Computed values

When a complex of a Si vacancy defect and P substituting for Si in 4H-silicon carbide (at the h site of Si and the k site of Si, spin moment 2 μB in charge state -1 and 1 μB in charge state -2) is calculated with HISS, the mass-weighted atomic displacement between the relaxed -1 and -2 charge states is 0.77 amu^½ Å and the maximum atomic displacement between charge states -1 and -2 is 0.07 Å.